First-principles data

ZnTe by PET-OMAD-S (machine-learned potential) -> relative energy E$_{rel}$ vs. the P63mc (form 1) polymorph -1.38 meV atom⁻¹
AuGaSTe (Cc) by DSH -> computed E$_{gap}$ 2.8 eV
NiFe2TiO6 (R3) by DFT-PBEsol -> elastic tensor component C$_{13}$ 168.0 GPa, elastic tensor component C$_{33}$ 318.5 GPa, elastic tensor component C$_{44}$ 70.65 GPa, maximum spin magnetic moment on a single atom 3.486 Bohr magnetons, ν$_H$ 0.343, isotropic aggregate V$_P$ 7.589 km/s
KNaBeGeCl$_6$ (R3), under biaxial strain of -2% in the (0001) plane by DFT-HSE06 -> out-of-plane strain ε$_⊥$ for the (0001) orientation 3.002 %
Ca$_4$Ti$_3$O$_{10}$ (I4/mmm) by DFT-r2SCAN -> conduction-band effective mass 0.64 m_0
C$_4$H$_7$BrINTe$_2$ (Cc), uniaxial strain ε = +1% along [001] by PET-OMat-S (machine-learned potential) -> strain energy 0.075 meV atom⁻¹, uniaxial stress (tension positive) 0.103 GPa
Nb2Ru3Sn2 (R3m) by DFT-PBEsol -> heat of formation -0.3 eV atom⁻¹
MgCdZnHgTe$_4$ (Pmm2) by AM05 -> mean atomic volume 33 Å³ per atom
Co$_2$Fe$_5$Pd$_3$ (P2/m) by optB86b-vdW -> magnetic moment per atom 1.8 μB/atom
GeSi$_8$C (R3m) by DFT-r2SCAN -> theoretical density 2.793 g/cm3, mean nearest-neighbor separation 2.220 Å, length of lattice vector a 3.728 Å, unit-cell parameter c 45.84 Å, mean bond length between the Ge site and its 4 nearest neighbours 2.345 Å
Nb$_2$Mn$_3$Au (P6$_3$/mmc) by HISS (remark: doubtful: it relaxed to a cell whose proportions differ from the given one's by over 8%) -> mean atomic volume 14 Å³ per atom
GeSb$_2$S$_4$ (R3m) by r²SCAN+rVV10 (remark: doubtful: the gap is so narrow that the bands may be inverted) -> conduction-band effective mass 0.28 m_0